Simulation summary

formula & case & method & remark & result \\
\hline
amorphous In-Ga-Zn-O (In:Ga:Zn = 1:3:6) & O atom (bonded to 1 In and 3 Zn; 3.13 Å from the defect) at an O vacancy holding one H (charge -1; as H on metal; the missing O was bonded to 1 Ga and 3 Zn; nearest metals Ga at 1.8 Å, Zn at 1.9 Å, Zn at 2.2 Å, Zn at 2.6 Å and Zn at 3.3 Å) & r2SCAN meta-GGA & not checked against measurements; a learned potential made the glass; metals trap two of the electrons, and in HSE06 such forms are almost never as stable as charge +1; without the cell's charged background, about 0.2 eV higher per unit of positive charge; with the core hole its sign may differ & initial-state O 1s binding-energy shift (relative to its element's mean in the defect-free film) -0.11 eV; initial-state O 1s binding-energy shift (relative to the same atom without the defect) 0.20 eV \\
amorphous In-Ga-Zn oxide (In:Ga:Zn = 3:1:1) & O atom (neighbours Ga at 1.90 Å (which has 4 O), Zn at 1.96 Å (3 O), Zn at 2.11 Å (5 O), In at 2.14 Å (5 O); 2.59 Å from the defect) at an O vacancy holding one H (charge +1; as H on metal; the missing O was bonded to 2 In and 2 Zn; nearest metals Zn at 2.0 Å, In at 2.1 Å, In at 2.4 Å, Zn at 2.6 Å and Zn at 3.1 Å) & r2SCAN meta-GGA & not checked against measurements; a learned potential made the glass; without the cell's charged background, about 0.2 eV higher per unit of positive charge; with the core hole its sign may differ & initial-state O 1s binding-energy shift (relative to its element's mean in the defect-free film) 0.98 eV; initial-state O 1s binding-energy shift (relative to the same atom without the defect) 0.63 eV \\
amorphous In-Ga-Zn-O (In:Ga:Zn = 1:1:2) & O atom (bonded to 1 Ga and 2 Zn; to 1 In, 1 Ga and 2 Zn without the defect; 3.17 Å from the defect) at interstitial H (charge +1; as a hydroxyl; nearest metals Zn at 2.3 Å, In at 2.6 Å, In at 2.8 Å, Ga at 2.8 Å and Zn at 3.3 Å) & r2SCAN meta-GGA & not checked against measurements; a learned potential made the glass; without the cell's charged background, about 0.2 eV higher per unit of positive charge; with the core hole its sign may differ & initial-state O 1s binding-energy shift (relative to its element's mean in the defect-free film) 0.20 eV; initial-state O 1s binding-energy shift (relative to the same atom without the defect) -0.07 eV \\
amorphous In-Ga-Zn-O (In:Ga:Zn = 1:1:4) & O atom (of a hydroxyl; neighbours Zn at 2.03 Å (which has 4 O), Zn at 2.05 Å (4 O), Zn at 2.10 Å (4 O); H at 1.003 Å; 1.0 Å from the defect) at interstitial H (charge -1; as a hydroxyl; nearest metals Zn at 2.5 Å, Zn at 2.5 Å, Zn at 2.5 Å, Zn at 2.6 Å and Zn at 3.1 Å) & r2SCAN meta-GGA & not checked against measurements; a learned potential made the glass; metals trap two of the electrons, and in HSE06 such forms are almost never as stable as charge +1; without the cell's charged background, about 0.2 eV higher per unit of positive charge; with the core hole its sign may differ & initial-state O 1s binding-energy shift (relative to its element's mean in the defect-free film) 0.99 eV; initial-state O 1s binding-energy shift (relative to the same atom without the defect) 1.35 eV \\
amorphous In-Ga-Zn oxide (In:Ga:Zn = 1:3:2) & O atom (bonded to 2 In and 2 Ga; 3.59 Å from the defect) at an O vacancy holding two H (charge +2; as one H on metal and a hydroxyl; the missing O was bonded to 1 In, 1 Ga and 2 Zn; nearest metals Ga at 1.7 Å, Zn at 2.1 Å, Zn at 2.3 Å, In at 2.8 Å and Ga at 3.5 Å) & r2SCAN meta-GGA & not checked against measurements; a learned potential made the glass; without the cell's charged background, about 0.2 eV higher per unit of positive charge; with the core hole its sign may differ & initial-state O 1s binding-energy shift (relative to its element's mean in the defect-free film) 0.42 eV; initial-state O 1s binding-energy shift (relative to the same atom without the defect) -0.05 eV \\
amorphous In-Zn oxide (In:Zn = 1:3) & O atom (bonded to 1 In and 3 Zn; 3.31 Å from the defect) at an O vacancy (charge 0; the missing O was bonded to 4 Zn; nearest metals Zn at 1.5 Å, Zn at 1.9 Å, Zn at 2.2 Å, Zn at 2.3 Å and Zn at 3.3 Å) & r2SCAN meta-GGA & not checked against measurements; a learned potential made the glass; includes a lasting rearrangement of the glass; with the core hole its sign may differ & initial-state O 1s binding-energy shift (relative to its element's mean in the defect-free film) 0.33 eV; initial-state O 1s binding-energy shift (relative to the same atom without the defect) 0.16 eV \\
a-InGaZnO4 obtained at a quenching rate of 270 K ps⁻¹ & O atom (bonded to 3 In and 1 Ga; 2.95 Å from the defect) at interstitial H (charge +1; as a hydroxyl; nearest metals Ga at 2.3 Å, In at 2.5 Å, Ga at 2.5 Å, Zn at 2.6 Å and Ga at 2.7 Å) & r2SCAN meta-GGA & not checked against measurements; a learned potential made the glass; without the cell's charged background, about 0.2 eV higher per unit of positive charge; with the core hole its sign may differ & initial-state O 1s binding-energy shift (relative to its element's mean in the defect-free film) 0.54 eV; initial-state O 1s binding-energy shift (relative to the same atom without the defect) 0.09 eV \\
amorphous In-Ga-Zn oxide (In:Ga:Zn = 5:1:3) & O atom (bonded to 1 In, 1 Ga and 2 Zn; 3.80 Å from the defect) at interstitial H (charge -1; as a hydroxyl; nearest metals In at 2.5 Å, In at 2.6 Å, In at 2.6 Å, In at 2.7 Å and Zn at 3.4 Å) & r2SCAN meta-GGA & not checked against measurements; a learned potential made the glass; it may ionize in a larger cell; metals trap two of the electrons, and in HSE06 such forms are almost never as stable as charge +1; includes a lasting rearrangement of the glass; without the cell's charged background, about 0.2 eV higher per unit of positive charge; with the core hole its sign may differ & initial-state O 1s binding-energy shift (relative to its element's mean in the defect-free film) -0.01 eV; initial-state O 1s binding-energy shift (relative to the same atom without the defect) 0.30 eV \\
amorphous In-Ga-Zn-O (In:Ga:Zn = 2:2:1) & O atom (bonded to 2 In and 1 Ga; 2.95 Å from the defect) at interstitial H (charge -1; as H on metal; nearest metals Ga at 1.7 Å, Zn at 1.7 Å, In at 3.0 Å, Ga at 3.0 Å and In at 3.2 Å) & r2SCAN meta-GGA & not checked against measurements; a learned potential made the glass; usually not the lowest form at this charge; includes a lasting rearrangement of the glass; without the cell's charged background, about 0.2 eV higher per unit of positive charge; with the core hole its sign may differ & initial-state O 1s binding-energy shift (relative to its element's mean in the defect-free film) -0.16 eV; initial-state O 1s binding-energy shift (relative to the same atom without the defect) -0.28 eV \\
amorphous In-Ga-Zn oxide (In:Ga:Zn = 4:2:3) & O atom (bonded to 4 In; 3.60 Å from the defect) at an O vacancy (charge 0; the missing O was bonded to 4 In; nearest metals In at 2.2 Å, In at 2.2 Å, In at 2.4 Å, In at 2.4 Å and In at 3.1 Å) & r2SCAN meta-GGA & not checked against measurements; a learned potential made the glass; with the core hole its sign may differ & initial-state O 1s binding-energy shift (relative to its element's mean in the defect-free film) -0.14 eV; initial-state O 1s binding-energy shift (relative to the same atom without the defect) -0.21 eV \\
amorphous In-Ga-Zn oxide (In:Ga:Zn = 2:1:1) & O atom (bonded to 1 Ga and 3 Zn; 2.89 Å from the defect) at an O vacancy (charge +2; the missing O was bonded to 2 Ga and 1 Zn; nearest metals Zn at 2.0 Å, Ga at 2.2 Å, Ga at 2.3 Å, Ga at 2.5 Å and Ga at 3.3 Å) & r2SCAN meta-GGA & not checked against measurements; a learned potential made the glass; without the cell's charged background, about 0.2 eV higher per unit of positive charge; with the core hole its sign may differ & initial-state O 1s binding-energy shift (relative to its element's mean in the defect-free film) 0.72 eV; initial-state O 1s binding-energy shift (relative to the same atom without the defect) 0.19 eV \\
amorphous In-Ga oxide (In:Ga = 1:2) & O atom (neighbours Ga at 1.85 Å (which has 4 O), In at 2.09 Å (6 O), In at 2.14 Å (5 O)), defect-free, quenched sample 1 & r2SCAN meta-GGA & not checked against measurements; a learned potential made the glass & initial-state O 1s binding-energy shift (relative to its element's mean in the defect-free film) 0.01 eV \\
In-Ga-O in the amorphous phase (In:Ga at. ratio 1:1) & O atom (bonded to 2 In and 1 Ga; 3.98 Å from the defect) at interstitial H (charge -1; as H on metal; nearest metals Ga at 1.6 Å, Ga at 2.5 Å, Ga at 2.5 Å, In at 2.9 Å and Ga at 3.2 Å) & r2SCAN meta-GGA & not checked against measurements; a learned potential made the glass; usually not the lowest form at this charge; without the cell's charged background, about 0.2 eV higher per unit of positive charge; with the core hole its sign may differ & initial-state O 1s binding-energy shift (relative to its element's mean in the defect-free film) -0.20 eV; initial-state O 1s binding-energy shift (relative to the same atom without the defect) 0.04 eV \\
amorphous In-Ga-Zn-O (In:Ga:Zn = 3:2:1) & O atom (bonded to 2 In and 1 Ga; 3.91 Å from the defect) at interstitial H (charge -1; as a hydroxyl; nearest metals In at 2.6 Å, In at 2.7 Å, In at 2.9 Å, In at 2.9 Å and Ga at 3.2 Å) & r2SCAN meta-GGA & not checked against measurements; a learned potential made the glass; it may ionize in a larger cell; metals trap two of the electrons, and in HSE06 such forms are almost never as stable as charge +1; without the cell's charged background, about 0.2 eV higher per unit of positive charge; with the core hole its sign may differ & initial-state O 1s binding-energy shift (relative to its element's mean in the defect-free film) -0.27 eV; initial-state O 1s binding-energy shift (relative to the same atom without the defect) 0.01 eV \\
amorphous In-Ga-Zn-O (In:Ga:Zn = 2:3:1) & O atom (of a hydroxyl; neighbours In at 2.14 Å (which has 5 O), In at 2.31 Å (6 O), In at 2.38 Å (6 O); H at 0.977 Å; 0.98 Å from the defect) at an O vacancy holding two H (charge +2; as one H on metal and a hydroxyl; the missing O was bonded to 2 In, 1 Ga and 1 Zn; nearest metals Ga at 1.8 Å, In at 2.2 Å, Zn at 2.5 Å, In at 2.5 Å and In at 3.6 Å) & r2SCAN meta-GGA & not checked against measurements; a learned potential made the glass; without the cell's charged background, about 0.2 eV higher per unit of positive charge; with the core hole its sign may differ & initial-state O 1s binding-energy shift (relative to its element's mean in the defect-free film) 1.02 eV; initial-state O 1s binding-energy shift (relative to the same atom without the defect) 1.76 eV \\
amorphous In-Ga-Zn oxide (In:Ga:Zn = 3:1:2) & O atom (bonded to 2 In and 1 Ga; 3.42 Å from the defect) at an O vacancy (charge 0; the missing O was bonded to 1 In and 3 Zn; nearest metals In at 1.7 Å, Zn at 2.0 Å, Zn at 2.3 Å, Zn at 2.5 Å and Zn at 3.4 Å) & r2SCAN meta-GGA & not checked against measurements; a learned potential made the glass; it may ionize in a larger cell; with the core hole its sign may differ & initial-state O 1s binding-energy shift (relative to its element's mean in the defect-free film) -0.13 eV; initial-state O 1s binding-energy shift (relative to the same atom without the defect) -0.11 eV \\
amorphous In-Ga-Zn-O (In:Ga:Zn = 4:1:1) & O atom (bonded to 3 In and 1 Zn; 3.30 Å from the defect) at an O vacancy holding two H (charge 0; as two H on metals; the missing O was bonded to 3 In and 1 Ga; nearest metals In at 2.2 Å, In at 2.2 Å, In at 2.2 Å, Ga at 2.3 Å and In at 3.1 Å) & r2SCAN meta-GGA & not checked against measurements; a learned potential made the glass; with the core hole its sign may differ & initial-state O 1s binding-energy shift (relative to its element's mean in the defect-free film) -0.23 eV; initial-state O 1s binding-energy shift (relative to the same atom without the defect) 0.05 eV \\
In-Zn-O in the amorphous phase (In:Zn at. ratio 2:1) & O atom (neighbours Zn at 1.96 Å (which has 4 O), In at 2.12 Å (4 O), In at 2.19 Å (6 O), In at 2.56 Å (6 O); 2.78 Å from the defect) at an O vacancy holding one H (charge +1; as H on metal; the missing O was bonded to 3 In; nearest metals In at 1.8 Å, In at 2.1 Å, In at 3.5 Å, In at 3.6 Å and In at 3.6 Å) & r2SCAN meta-GGA & not checked against measurements; a learned potential made the glass; includes a lasting rearrangement of the glass; without the cell's charged background, about 0.2 eV higher per unit of positive charge; with the core hole its sign may differ & initial-state O 1s binding-energy shift (relative to its element's mean in the defect-free film) 0.12 eV; initial-state O 1s binding-energy shift (relative to the same atom without the defect) 0.33 eV \\
amorphous In-Ga-Zn oxide (In:Ga:Zn = 2:1:2) & O atom (bonded to 3 In and 1 Ga; 3.28 Å from the defect) at an O vacancy holding two H (charge 0; as two H on metals; the missing O was bonded to 1 In, 1 Ga and 2 Zn; nearest metals Zn at 2.0 Å, Zn at 2.0 Å, Ga at 2.5 Å, In at 2.8 Å and Zn at 3.1 Å) & r2SCAN meta-GGA & not checked against measurements; a learned potential made the glass; includes a lasting rearrangement of the glass; with the core hole its sign may differ & initial-state O 1s binding-energy shift (relative to its element's mean in the defect-free film) 0.01 eV; initial-state O 1s binding-energy shift (relative to the same atom without the defect) 0.16 eV \\
In-Ga-O in the amorphous phase (In:Ga at. ratio 1:5) & O atom (bonded to 1 In and 2 Ga; 2.52 Å from the defect) at an O vacancy holding two H (charge 0; as two H on metals; the missing O was bonded to 1 In and 3 Ga; nearest metals Ga at 2.1 Å, Ga at 2.1 Å, In at 2.3 Å, Ga at 2.8 Å and In at 3.5 Å) & r2SCAN meta-GGA & not checked against measurements; a learned potential made the glass; with the core hole its sign may differ & initial-state O 1s binding-energy shift (relative to its element's mean in the defect-free film) 0.18 eV; initial-state O 1s binding-energy shift (relative to the same atom without the defect) -0.05 eV \\
amorphous In-Ga-Zn-O (In:Ga:Zn = 5:1:6) & O atom (bonded to 2 In and 1 Zn; 3.80 Å from the defect) at an O vacancy (charge +2; the missing O was bonded to 2 In and 2 Zn; nearest metals Zn at 2.3 Å, In at 2.4 Å, Zn at 2.5 Å, In at 2.6 Å and Zn at 3.0 Å) & r2SCAN meta-GGA & not checked against measurements; a learned potential made the glass; without the cell's charged background, about 0.2 eV higher per unit of positive charge; with the core hole its sign may differ & initial-state O 1s binding-energy shift (relative to its element's mean in the defect-free film) -0.50 eV; initial-state O 1s binding-energy shift (relative to the same atom without the defect) -0.04 eV \\
amorphous Ga2O3 & O atom (bonded to 3 Ga; 2.64 Å from the defect) at interstitial H (charge -1; as H on metal; nearest metals Ga at 1.5 Å, Ga at 3.0 Å, Ga at 3.1 Å, Ga at 3.1 Å and Ga at 3.2 Å) & r2SCAN meta-GGA & not checked against measurements; a learned potential made the glass; usually not the lowest form at this charge; without the cell's charged background, about 0.2 eV higher per unit of positive charge; with the core hole its sign may differ & initial-state O 1s binding-energy shift (relative to its element's mean in the defect-free film) 0.29 eV; initial-state O 1s binding-energy shift (relative to the same atom without the defect) -0.13 eV \\
amorphous In2O3 & O atom (bonded to 3 In; 2.83 Å from the defect) (the higher in shift of 2 such) at interstitial H (charge +1; as a hydroxyl; nearest metals In at 2.7 Å, In at 2.8 Å, In at 3.1 Å, In at 3.2 Å and In at 3.2 Å) & r2SCAN meta-GGA & not checked against measurements; a learned potential made the glass; includes a lasting rearrangement of the glass; without the cell's charged background, about 0.2 eV higher per unit of positive charge; with the core hole its sign may differ & initial-state O 1s binding-energy shift (relative to its element's mean in the defect-free film) -0.05 eV; initial-state O 1s binding-energy shift (relative to the same atom without the defect) 0.09 eV \\
In-Ga-O in the amorphous phase (In:Ga at. ratio 2:1) & O atom (bonded to 1 In and 2 Ga; 3.04 Å from the defect) at an O vacancy (charge +2; the missing O was bonded to 3 In and 1 Ga; nearest metals Ga at 2.1 Å, In at 2.4 Å, In at 2.6 Å, Ga at 3.2 Å and In at 3.3 Å) & r2SCAN meta-GGA & not checked against measurements; a learned potential made the glass; without the cell's charged background, about 0.2 eV higher per unit of positive charge; with the core hole its sign may differ & initial-state O 1s binding-energy shift (relative to its element's mean in the defect-free film) 0.48 eV; initial-state O 1s binding-energy shift (relative to the same atom without the defect) 0.28 eV \\